Simulation summary

Q: What does ωB97M-V/SMD//B3LYP-D4 give for the cleavage of the Ge–Ge bond in GeH<sub>2</sub>(GeH<sub>3</sub>)-GeH<sub>3</sub> (Ge cluster model) by HF in aqueous solution (3 further explicit waters, etchant at 1 mol/L, direct path with no adduct) (remark: this method missed its lab check; ωB97M-V's barriers for Ge and SiGe are far above those from measured etch rates)?
A: The ΔG‡ component at 25 °C from the electronic energy in vacuum is 153.8 kJ mol⁻¹, the continuum solvation contribution to the Gibbs energy of activation at 25 °C is -34.0 kJ mol⁻¹, the ΔZPE‡ at 25 °C is -7.9 kJ mol⁻¹, the thermal enthalpy term in the activation free energy at 25 °C is 2.6 kJ mol⁻¹ and the −TΔ‡S (25 °C) is 45.3 kJ mol⁻¹.

Task: estimate the ωB97M-V/SMD//B3LYP-D4 result for Ge-Si bond breaking by H2O in the water-solvated GeH(GeH<sub>3</sub>)<sub>2</sub>-SiH<sub>3</sub> cluster model of SiGe (3 further explicit waters, in pure water, direct path with no adduct) (remark: this method missed its lab check; ωB97M-V's barriers for Ge and SiGe are far above those from measured etch rates).
Answer: ΔG‡ component at 25 °C from the electronic energy in vacuum 228.9 kJ mol⁻¹, continuum solvation contribution to the Gibbs energy of activation at 25 °C -68.4 kJ mol⁻¹, ΔZPE‡ at 25 °C -1.6 kJ mol⁻¹, thermal enthalpy term in the activation free energy at 25 °C 2.1 kJ mol⁻¹ and −TΔ‡S (25 °C) 40.9 kJ mol⁻¹

Task: estimate the ωB97M-V/SMD//B3LYP-D4 result for H<sub>3</sub>O⁺-promoted P–O hydrolysis of the PSG cluster model PO(OH)<sub>2</sub>-OSi(OH)<sub>3</sub> in water (3 further explicit waters, etchant at 1 mol/L, associative path) (remark: this method missed its lab check; probably too high, as the hydronium must stay beside the bond).
Answer: ΔG‡ component at 25 °C from the electronic energy in vacuum -12.1 kJ mol⁻¹, continuum solvation contribution to the Gibbs energy of activation at 25 °C 61.2 kJ mol⁻¹, ΔZPE‡ at 25 °C 10.9 kJ mol⁻¹, thermal enthalpy term in the activation free energy at 25 °C -8.6 kJ mol⁻¹ and −TΔ‡S (25 °C) 71.9 kJ mol⁻¹

Task: estimate the ωB97M-V/SMD//B3LYP-D4 result for the Ge–Cl bond-breaking reaction in the aqueous acid hydrolysis of Ge(OH)<sub>3</sub>-Cl by H<sub>3</sub>O⁺ (3 further explicit waters, etchant at 1 mol/L, associative path) (remark: this method missed its lab check; probably too high, as the hydronium must stay beside the bond).
Answer: ΔG‡ component at 25 °C from the electronic energy in vacuum 110.5 kJ mol⁻¹, continuum solvation contribution to the Gibbs energy of activation at 25 °C -109.1 kJ mol⁻¹, ΔZPE‡ at 25 °C 15.3 kJ mol⁻¹, thermal enthalpy term in the activation free energy at 25 °C -7.8 kJ mol⁻¹ and −TΔ‡S (25 °C) 68.6 kJ mol⁻¹

Q: What does ωB97M-V/SMD//B3LYP-D4 give for the aqueous cleavage of the B-O bond of [B(OH)F2-OSiH3]⁻ (a cluster model of borosilicate glass) by water (3 further explicit waters, in pure water, dissociative path) (remark: this method missed its lab check; rough, as its top isn't a saddle)?
A: The ΔG‡ component at 25 °C from the electronic energy in vacuum is -10.4 kJ mol⁻¹, the continuum solvation contribution to the Gibbs energy of activation at 25 °C is 78.7 kJ mol⁻¹, the ΔZPE‡ at 25 °C is -0.2 kJ mol⁻¹, the thermal enthalpy term in the activation free energy at 25 °C is 1.2 kJ mol⁻¹ and the −TΔ‡S (25 °C) is 38.9 kJ mol⁻¹.

Q: What does ωB97M-V/SMD//B3LYP-D4 give for Si-O bond breaking by H2O in the water-solvated SiF<sub>3</sub>-OSiF<sub>3</sub> cluster model of SiO<sub>2</sub> (3 further explicit waters, in pure water, associative path) (remark: this method missed its lab check)?
A: The ΔG‡ component at 25 °C from the electronic energy in vacuum is 20.2 kJ mol⁻¹, the continuum solvation contribution to the Gibbs energy of activation at 25 °C is 32.7 kJ mol⁻¹, the ΔZPE‡ at 25 °C is -15.6 kJ mol⁻¹, the thermal enthalpy term in the activation free energy at 25 °C is 1.7 kJ mol⁻¹ and the −TΔ‡S (25 °C) is -6.1 kJ mol⁻¹.

Task: estimate the ωB97M-V/SMD//B3LYP-D4 result for the reaction of the SiGe model cluster GeH<sub>2</sub>(SiH<sub>3</sub>)-SiH<sub>3</sub> with HF<sub>2</sub>⁻ and NH<sub>4</sub>⁺ in water that breaks the Ge–Si bond (3 further explicit waters, etchant at 1 mol/L, its parts already together, direct path with no adduct) (remark: this method missed its lab check; ωB97M-V's barriers for Ge and SiGe are far above those from measured etch rates).
Answer: ΔG‡ component at 25 °C from the electronic energy in vacuum 124.5 kJ mol⁻¹, continuum solvation contribution to the Gibbs energy of activation at 25 °C -7.5 kJ mol⁻¹, ΔZPE‡ at 25 °C -2.5 kJ mol⁻¹, thermal enthalpy term in the activation free energy at 25 °C 1.9 kJ mol⁻¹ and −TΔ‡S (25 °C) 48.6 kJ mol⁻¹

Q: What does ωB97M-V/SMD//B3LYP-D4 give for the aqueous cleavage of the Ge-O bond of Ge(OH)2F-OSiH3 (a cluster model of SiGe's oxide) by H2O2 (keeping its O-O bond) (3 further explicit waters, etchant at 1 mol/L, associative path) (remark: this method missed its lab check)?
A: The ΔG‡ component at 25 °C from the electronic energy in vacuum is -69.2 kJ mol⁻¹, the continuum solvation contribution to the Gibbs energy of activation at 25 °C is 57.5 kJ mol⁻¹, the ΔZPE‡ at 25 °C is 6.8 kJ mol⁻¹, the thermal enthalpy term in the activation free energy at 25 °C is -3.1 kJ mol⁻¹ and the −TΔ‡S (25 °C) is 59.9 kJ mol⁻¹.

Q: What does ωB97M-V/SMD//B3LYP-D4 give for the aqueous oxidation of the Si-B bond of Si(OH)3-BH3⁻ (a cluster model of boron-doped silicon) by peracetic acid (3 further explicit waters, etchant at 1 mol/L, one-step oxidation) (remark: this method missed its lab check)?
A: The ΔG‡ component at 25 °C from the electronic energy in vacuum is -21.4 kJ mol⁻¹, the continuum solvation contribution to the Gibbs energy of activation at 25 °C is 68.4 kJ mol⁻¹, the ΔZPE‡ at 25 °C is 5.3 kJ mol⁻¹, the thermal enthalpy term in the activation free energy at 25 °C is -0.4 kJ mol⁻¹ and the −TΔ‡S (25 °C) is 53.7 kJ mol⁻¹.

Task: estimate the ωB97M-V/SMD//B3LYP-D4 result for the aqueous cleavage of the Si-H bond of Si(OH)F2-H by HF2⁻ (3 further explicit waters, etchant at 1 mol/L, associative path) (remark: this method missed its lab check).
Answer: ΔG‡ component at 25 °C from the electronic energy in vacuum 81.7 kJ mol⁻¹, continuum solvation contribution to the Gibbs energy of activation at 25 °C -16.7 kJ mol⁻¹, ΔZPE‡ at 25 °C -11.0 kJ mol⁻¹, thermal enthalpy term in the activation free energy at 25 °C -3.6 kJ mol⁻¹ and −TΔ‡S (25 °C) 7.4 kJ mol⁻¹

Q: What does ωB97M-V/SMD//B3LYP-D4 give for the aqueous oxidation of the Si-H bond of SiHF2-H by HO2⁻ (3 further explicit waters, etchant at 1 mol/L, multistep oxidation) (remark: this method missed its lab check; probably too high, as this functional overestimates saddles with a long O-O bond)?
A: The ΔG‡ component at 25 °C from the electronic energy in vacuum is 79.8 kJ mol⁻¹, the continuum solvation contribution to the Gibbs energy of activation at 25 °C is 12.8 kJ mol⁻¹, the ΔZPE‡ at 25 °C is -12.1 kJ mol⁻¹, the thermal enthalpy term in the activation free energy at 25 °C is 0.6 kJ mol⁻¹ and the −TΔ‡S (25 °C) is 1.1 kJ mol⁻¹.

Q: What does ωB97M-V/SMD//B3LYP-D4 give for the aqueous oxidation of the Si-H bond of Si(GeH3)F2-H (a cluster model of SiGe) by HO2⁻ (3 further explicit waters, etchant at 1 mol/L, multistep oxidation) (remark: this method missed its lab check; probably too high, as this functional overestimates saddles with a long O-O bond)?
A: The ΔG‡ component at 25 °C from the electronic energy in vacuum is 81.5 kJ mol⁻¹, the continuum solvation contribution to the Gibbs energy of activation at 25 °C is 1.3 kJ mol⁻¹, the ΔZPE‡ at 25 °C is -8.4 kJ mol⁻¹, the thermal enthalpy term in the activation free energy at 25 °C is -0.4 kJ mol⁻¹ and the −TΔ‡S (25 °C) is 1.8 kJ mol⁻¹.

Task: estimate the ωB97M-V/SMD//B3LYP-D4 result for the reaction in which HCl cleaves the Nb–N bond of NbO(OH)₂-NHNbO(OH)₂, a model fragment of an oxidised niobium nitride surface, in an aqueous medium (route starting with metal binding of the new group, in 1 M pre-associated etchant with 3 extra explicit solvent waters) (remark: this method missed its lab check; rough, as its top isn't a saddle; the metal has fewer neighbors than in many solids, so may react far more easily than its film; the metal may hold too few waters; ωB97M-V's barriers on metals are below measured ones; forms with a further bridge, which can be much lower, were left out).
Answer: ΔG‡ component at 25 °C from the electronic energy in vacuum 14.7 kJ mol⁻¹, continuum solvation contribution to the Gibbs energy of activation at 25 °C 28.8 kJ mol⁻¹, ΔZPE‡ at 25 °C -10.1 kJ mol⁻¹, thermal enthalpy term in the activation free energy at 25 °C 0.8 kJ mol⁻¹ and −TΔ‡S (25 °C) -2.4 kJ mol⁻¹

Q: What does ωB97M-V/SMD//B3LYP-D4 give for the aqueous oxidation of the Si-Si bond of Si(BH3⁻)(SiH3)(OH)-SiH3 (a cluster model of silicon with boron) by H2O2 (3 further explicit waters, etchant at 1 mol/L, one-step oxidation) (remark: this method missed its lab check)?
A: The ΔG‡ component at 25 °C from the electronic energy in vacuum is -17.0 kJ mol⁻¹, the continuum solvation contribution to the Gibbs energy of activation at 25 °C is 91.8 kJ mol⁻¹, the ΔZPE‡ at 25 °C is 2.0 kJ mol⁻¹, the thermal enthalpy term in the activation free energy at 25 °C is -0.5 kJ mol⁻¹ and the −TΔ‡S (25 °C) is 53.6 kJ mol⁻¹.

Task: estimate the ωB97M-V/SMD//B3LYP-D4 result for the aqueous cleavage of the Si-O bond of SiF3-OSi(OH)3 (a cluster model of SiO2) by HCl (3 further explicit waters, etchant at 1 mol/L, its parts already together, associative path) (remark: this method missed its lab check).
Answer: ΔG‡ component at 25 °C from the electronic energy in vacuum -30.5 kJ mol⁻¹, continuum solvation contribution to the Gibbs energy of activation at 25 °C 36.0 kJ mol⁻¹, ΔZPE‡ at 25 °C 9.8 kJ mol⁻¹, thermal enthalpy term in the activation free energy at 25 °C 0.0 kJ mol⁻¹ and −TΔ‡S (25 °C) 56.2 kJ mol⁻¹

Task: estimate the ωB97M-V/SMD//B3LYP-D4 result for the cleavage of the Si–Ge bond by HF in water for the SiH<sub>2</sub>(OH)-Ge(SiH<sub>3</sub>)<sub>3</sub> cluster model of SiGe (3 further explicit waters, etchant at 1 mol/L, associative path) (remark: this method missed its lab check; ωB97M-V's barriers for Ge and SiGe are far above those from measured etch rates).
Answer: ΔG‡ component at 25 °C from the electronic energy in vacuum 6.9 kJ mol⁻¹, continuum solvation contribution to the Gibbs energy of activation at 25 °C -17.6 kJ mol⁻¹, ΔZPE‡ at 25 °C 6.5 kJ mol⁻¹, thermal enthalpy term in the activation free energy at 25 °C -3.6 kJ mol⁻¹ and −TΔ‡S (25 °C) 61.0 kJ mol⁻¹

Task: estimate the ωB97M-V/SMD//B3LYP-D4 result for Si–H bond scission by HF(aq) in the Si(SiH<sub>3</sub>)<sub>2</sub>(OH)–H cluster model of Si (3 further explicit waters, etchant at 1 mol/L, associative path) (remark: this method missed its lab check).
Answer: ΔG‡ component at 25 °C from the electronic energy in vacuum 27.0 kJ mol⁻¹, continuum solvation contribution to the Gibbs energy of activation at 25 °C -6.6 kJ mol⁻¹, ΔZPE‡ at 25 °C -3.4 kJ mol⁻¹, thermal enthalpy term in the activation free energy at 25 °C 0.7 kJ mol⁻¹ and −TΔ‡S (25 °C) 47.7 kJ mol⁻¹

Task: estimate the ωB97M-V/SMD//B3LYP-D4 result for Hf(OH)<sub>3</sub>-OHf(OH)<sub>3</sub> + NH<sub>2</sub>OH(aq) (Hf–O cleavage, attack via the etchant's O, HfO<sub>2</sub> cluster model) (3 further explicit waters, etchant at 1 mol/L, a path on which the metal first binds the new group) (remark: this method missed its lab check; the metal has fewer neighbors than in many solids, so may react far more easily than its film; the metal may hold too few waters; ωB97M-V's barriers on metals are below measured ones; forms with a further bridge, which can be much lower, were left out).
Answer: ΔG‡ component at 25 °C from the electronic energy in vacuum 80.5 kJ mol⁻¹, continuum solvation contribution to the Gibbs energy of activation at 25 °C -0.3 kJ mol⁻¹, ΔZPE‡ at 25 °C 0.1 kJ mol⁻¹, thermal enthalpy term in the activation free energy at 25 °C -1.3 kJ mol⁻¹ and −TΔ‡S (25 °C) -1.3 kJ mol⁻¹

Task: estimate the ωB97M-V/SMD//B3LYP-D4 result for the silicon nitride wet-etch step in which H2O cleaves the Si-N bond of the model cluster Si(NH<sub>2</sub>)<sub>2</sub>F-NHSiH<sub>3</sub> in aqueous solution (1 further explicit water, in pure water, associative path) (remark: this method missed its lab check; ωB97M-V's Si-N barriers are far below those from measured etch rates).
Answer: ΔG‡ component at 25 °C from the electronic energy in vacuum 11.0 kJ mol⁻¹, continuum solvation contribution to the Gibbs energy of activation at 25 °C 14.3 kJ mol⁻¹, ΔZPE‡ at 25 °C 4.9 kJ mol⁻¹, thermal enthalpy term in the activation free energy at 25 °C -7.6 kJ mol⁻¹ and −TΔ‡S (25 °C) 51.5 kJ mol⁻¹

Task: estimate the ωB97M-V/SMD//B3LYP-D4 result for the cleavage of the Ga–O bond in the Ga(OH)<sub>2</sub>(H<sub>2</sub>O)–OZn(OH)(H<sub>2</sub>O)<sub>2</sub> cluster (a model of In, Ga, Zn or Sn oxide, e.g. IGZO or ITO) by aqueous H<sub>3</sub>PO<sub>4</sub> (3 further explicit waters, etchant at 1 mol/L, a path on which the metal first binds the new group) (remark: this method missed its lab check; the metal has fewer neighbors than in many solids, so may react far more easily than its film; the metal may hold too few waters; ωB97M-V's barriers on metals are below measured ones; forms with a further bridge, which can be much lower, were left out).
Answer: ΔG‡ component at 25 °C from the electronic energy in vacuum -14.1 kJ mol⁻¹, continuum solvation contribution to the Gibbs energy of activation at 25 °C 61.7 kJ mol⁻¹, ΔZPE‡ at 25 °C -2.6 kJ mol⁻¹, thermal enthalpy term in the activation free energy at 25 °C -1.2 kJ mol⁻¹ and −TΔ‡S (25 °C) 1.3 kJ mol⁻¹

Q: What does ωB97M-V/SMD//B3LYP-D4 give for Si–Si oxidation in SiH(OH)<sub>2</sub>–SiH<sub>3</sub> (Si cluster model) by CH3COOOH(aq) (3 further explicit waters, etchant at 1 mol/L, multistep oxidation) (remark: this method missed its lab check)?
A: The ΔG‡ component at 25 °C from the electronic energy in vacuum is 1.5 kJ mol⁻¹, the continuum solvation contribution to the Gibbs energy of activation at 25 °C is 5.4 kJ mol⁻¹, the ΔZPE‡ at 25 °C is 7.6 kJ mol⁻¹, the thermal enthalpy term in the activation free energy at 25 °C is -4.7 kJ mol⁻¹ and the −TΔ‡S (25 °C) is 62.2 kJ mol⁻¹.

Task: estimate the ωB97M-V/SMD//B3LYP-D4 result for the aqueous oxidation of the Si-Si bond of SiH(GeH3)(SiH3)-SiH3 (a cluster model of SiGe) by peracetic acid (3 further explicit waters, etchant at 1 mol/L, one-step oxidation) (remark: this method missed its lab check).
Answer: ΔG‡ component at 25 °C from the electronic energy in vacuum 103.3 kJ mol⁻¹, continuum solvation contribution to the Gibbs energy of activation at 25 °C -45.6 kJ mol⁻¹, ΔZPE‡ at 25 °C 0.5 kJ mol⁻¹, thermal enthalpy term in the activation free energy at 25 °C -1.6 kJ mol⁻¹ and −TΔ‡S (25 °C) 57.6 kJ mol⁻¹

Q: What does ωB97M-V/SMD//B3LYP-D4 give for the splitting of Si(OH)<sub>3</sub>-OH at its Si-O bond by HF with water as the solvent (3 further explicit waters, etchant at 1 mol/L, associative path) (remark: this method missed its lab check)?
A: The ΔG‡ component at 25 °C from the electronic energy in vacuum is -17.8 kJ mol⁻¹, the continuum solvation contribution to the Gibbs energy of activation at 25 °C is 16.2 kJ mol⁻¹, the ΔZPE‡ at 25 °C is 13.1 kJ mol⁻¹, the thermal enthalpy term in the activation free energy at 25 °C is -3.1 kJ mol⁻¹ and the −TΔ‡S (25 °C) is 55.6 kJ mol⁻¹.

Task: estimate the ωB97M-V/SMD//B3LYP-D4 result for the aqueous cleavage of the Si-O bond of Si(OH)2-O in the ring Si(OH)2O(SiH2O) (a cluster model of strained SiO2) by HF2⁻ (3 further explicit waters, etchant at 1 mol/L, associative path) (remark: this method missed its lab check).
Answer: ΔG‡ component at 25 °C from the electronic energy in vacuum -124.9 kJ mol⁻¹, continuum solvation contribution to the Gibbs energy of activation at 25 °C 77.0 kJ mol⁻¹, ΔZPE‡ at 25 °C 10.6 kJ mol⁻¹, thermal enthalpy term in the activation free energy at 25 °C -2.9 kJ mol⁻¹ and −TΔ‡S (25 °C) 59.1 kJ mol⁻¹

Task: estimate the ωB97M-V/SMD//B3LYP-D4 result for the reaction of F⁻ with the GeH(GeH<sub>3</sub>)<sub>2</sub>–H cluster model of Ge that breaks the Ge–H bond in water (2 further explicit waters, etchant at 1 mol/L, direct path with no adduct) (remark: this method missed its lab check; ωB97M-V's barriers for Ge and SiGe are far above those from measured etch rates).
Answer: ΔG‡ component at 25 °C from the electronic energy in vacuum 60.8 kJ mol⁻¹, continuum solvation contribution to the Gibbs energy of activation at 25 °C 58.7 kJ mol⁻¹, ΔZPE‡ at 25 °C -3.1 kJ mol⁻¹, thermal enthalpy term in the activation free energy at 25 °C 0.7 kJ mol⁻¹ and −TΔ‡S (25 °C) 48.2 kJ mol⁻¹

Q: What does ωB97M-V/SMD//B3LYP-D4 give for Si-N bond breaking by H2O, with assistance from H<sub>3</sub>PO<sub>4</sub>, in the water-solvated Si(CH<sub>3</sub>)<sub>2</sub>(NH<sub>2</sub>)-NHSiH<sub>3</sub> cluster model of SiCN (3 further explicit waters, etchant at 1 mol/L, associative path) (remark: this method missed its lab check; ωB97M-V's Si-N barriers are far below those from measured etch rates)?
A: The ΔG‡ component at 25 °C from the electronic energy in vacuum is 157.9 kJ mol⁻¹, the continuum solvation contribution to the Gibbs energy of activation at 25 °C is -114.0 kJ mol⁻¹, the ΔZPE‡ at 25 °C is -6.0 kJ mol⁻¹, the thermal enthalpy term in the activation free energy at 25 °C is -3.5 kJ mol⁻¹ and the −TΔ‡S (25 °C) is 9.5 kJ mol⁻¹.

Q: What does ωB97M-V/SMD//B3LYP-D4 give for the aqueous oxidation of the Ge-H bond of Ge(SiH3)F2-H (a cluster model of SiGe) by H2O2 (3 further explicit waters, etchant at 1 mol/L, multistep oxidation) (remark: this method missed its lab check; probably too high, as this functional overestimates saddles with a long O-O bond; ωB97M-V's barriers for Ge and SiGe are far above those from measured etch rates)?
A: The ΔG‡ component at 25 °C from the electronic energy in vacuum is 27.6 kJ mol⁻¹, the continuum solvation contribution to the Gibbs energy of activation at 25 °C is 50.3 kJ mol⁻¹, the ΔZPE‡ at 25 °C is -0.1 kJ mol⁻¹, the thermal enthalpy term in the activation free energy at 25 °C is -0.5 kJ mol⁻¹ and the −TΔ‡S (25 °C) is 54.1 kJ mol⁻¹.

Task: estimate the ωB97M-V/SMD//B3LYP-D4 result for Ga-As bond breaking by H2O in the water-solvated Ga(OH)<sub>2</sub>(H<sub>2</sub>O)-AsH<sub>2</sub> cluster model of GaAs (4 further explicit waters, in pure water, hydrolysis) (remark: this method missed its lab check; the metal has fewer neighbors than in many solids, so may react far more easily than its film; the metal may hold too few waters; ωB97M-V's barriers on metals are below measured ones).
Answer: ΔG‡ component at 25 °C from the electronic energy in vacuum 115.6 kJ mol⁻¹, continuum solvation contribution to the Gibbs energy of activation at 25 °C -24.6 kJ mol⁻¹, ΔZPE‡ at 25 °C -13.4 kJ mol⁻¹, thermal enthalpy term in the activation free energy at 25 °C -2.1 kJ mol⁻¹ and −TΔ‡S (25 °C) 5.7 kJ mol⁻¹

Task: estimate the ωB97M-V/SMD//B3LYP-D4 result for the cleavage of the Ge–Te bond by HCl in water for the GeH<sub>2</sub>(OH)-TeGeH<sub>3</sub> cluster model of GeTe (3 further explicit waters, etchant at 1 mol/L, its parts already together, direct path with no adduct) (remark: this method missed its lab check).
Answer: ΔG‡ component at 25 °C from the electronic energy in vacuum -37.2 kJ mol⁻¹, continuum solvation contribution to the Gibbs energy of activation at 25 °C 33.7 kJ mol⁻¹, ΔZPE‡ at 25 °C 8.0 kJ mol⁻¹, thermal enthalpy term in the activation free energy at 25 °C 2.0 kJ mol⁻¹ and −TΔ‡S (25 °C) 49.9 kJ mol⁻¹

Q: What does ωB97M-V/SMD//B3LYP-D4 give for the hydrolysis of the Si-Si bond in SiF<sub>3</sub>-SiH<sub>3</sub> (a cluster model of silicon) in aqueous solution (3 further explicit waters, in pure water, associative path) (remark: this method missed its lab check)?
A: The ΔG‡ component at 25 °C from the electronic energy in vacuum is 133.6 kJ mol⁻¹, the continuum solvation contribution to the Gibbs energy of activation at 25 °C is -77.2 kJ mol⁻¹, the ΔZPE‡ at 25 °C is -0.7 kJ mol⁻¹, the thermal enthalpy term in the activation free energy at 25 °C is -1.0 kJ mol⁻¹ and the −TΔ‡S (25 °C) is 44.6 kJ mol⁻¹.

Q: What does ωB97M-V/SMD//B3LYP-D4 give for OH⁻-mediated Si–O bond scission in the SiO<sub>2</sub> model cluster Si(OH)<sub>2</sub>F-OSiH<sub>3</sub> in water (3 further explicit waters, etchant at 1 mol/L, associative path) (remark: this method missed its lab check)?
A: The ΔG‡ component at 25 °C from the electronic energy in vacuum is 58.7 kJ mol⁻¹, the continuum solvation contribution to the Gibbs energy of activation at 25 °C is -7.2 kJ mol⁻¹, the ΔZPE‡ at 25 °C is -4.1 kJ mol⁻¹, the thermal enthalpy term in the activation free energy at 25 °C is -4.5 kJ mol⁻¹ and the −TΔ‡S (25 °C) is 10.9 kJ mol⁻¹.

Q: What does ωB97M-V/SMD//B3LYP-D4 give for the aqueous cleavage of the Ge-O bond of Ge(OH)3-OSiH3 (a cluster model of SiGe's oxide) by acetic acid (3 further explicit waters, etchant at 1 mol/L, associative path) (remark: this method missed its lab check)?
A: The ΔG‡ component at 25 °C from the electronic energy in vacuum is 59.3 kJ mol⁻¹, the continuum solvation contribution to the Gibbs energy of activation at 25 °C is -64.5 kJ mol⁻¹, the ΔZPE‡ at 25 °C is 0.0 kJ mol⁻¹, the thermal enthalpy term in the activation free energy at 25 °C is -1.1 kJ mol⁻¹ and the −TΔ‡S (25 °C) is 59.4 kJ mol⁻¹.